| crystal | space group | theory | result |
|---|---|---|---|
| ScMg2Ag2 | Cmmm | DFT-r2SCAN | plasma energy 5.42 eV; rms electron group velocity at E_F 7.05 ×10⁵ m/s; figure of merit ρ_0λ 12.4 ×10⁻¹⁶ Ω m²; smallest intraband plasma frequency 5.16 eV; maximum plasma frequency 5.63 eV; best-axis ρλ 11.7 ×10⁻¹⁶ Ω m² |
| AsCsCuO₄ | C2/m | r²SCAN+U | number of electrons in occupied 4p states per As atom 1.2; As 4p-band center vs. VBM (occupied states) -4.59 eV; number of electrons in occupied 2p states per O atom 5.1; O 2p-band center vs. VBM (occupied states) -2.43 eV |
| IrNbRh₂ | P4/mmm | DFT-r2SCAN | mean Bader charge on niobium atoms 1.57 e; mean Bader charge on rhodium atoms -0.40 e; mean Bader charge on iridium atoms -0.77 e |
| Al₂InPd₃Y₃ | Amm2 | DFT-r2SCAN | modulus of rigidity 28.4 GPa; E-modulus 77.9 GPa; lateral contraction ratio ν 0.37; ρ 6.78 g/cc; bulk modulus of elasticity 99.2 GPa; Ranganathan–Ostoja-Starzewski anisotropy index 3.1 |
| Ag3SnI2F6 | C2/m | DFT-r2SCAN | spontaneous magnetization 0.029 T; spin polarization at the Fermi level -45 % |
| AuNbS₃ | Cmcm | DFT-r2SCAN | elastic constant C11 171 GPa; elastic constant C12 45.8 GPa; elastic constant C13 52.2 GPa; elastic constant C22 131 GPa; elastic constant C23 77.9 GPa; elastic constant C33 267 GPa |
| AsCr₂N | Pmmn | DFT-r2SCAN | magnetization M 0.0 μB/atom |
| CS₂Y₃ | Immm | DFT-r2SCAN | Y 4d partial density of states at the Fermi level per eV per Y atom 0.40; C 2p partial density of states at the Fermi level per eV per C atom 0.090; S 3p partial density of states at the Fermi level per eV per S atom 0.050 |